First-principles data

HSE run on SiC3N4 in Pm finished: average distance from C to its 4 nearest neighbors = 1.533 Å, average distance from Si to its 4 nearest neighbors = 1.725 Å